We ran MACE-MPA-0 (machine-learned potential) on Ru$_2$Co$_3$Au$_3$ [P4mm] and found that its elastic constant C44 is 63.89 GPa.
When Ta$_5$Mo$_3$ [R32] is calculated with EAM (force field), the elastic constant C44 is 102.9 GPa, the Poisson's ratio (Hill average) is 0.330, the longitudinal speed of sound in a polycrystal is 4.766 km/s, the transverse speed of sound in a polycrystal is 2.399 km/s and the elastic Debye temperature is 309.4 K.